Computed values

| compound | space group | theory | mean distance from Al to its 4 nearest neighbours [Å] | mean distance from Ga to its 4 nearest neighbours [Å] |
|---|---|---|---|---|
| In3AlGaPAs4 | C2 | hybrid DFT (HSE06) | 2.461 | 2.469 |
| ordered In$_{0.25}$Al$_{0.25}$Ga$_{0.5}$As$_{0.5}$Sb$_{0.5}$ | Cm | DFT (r2SCAN) | 2.572 | 2.584 |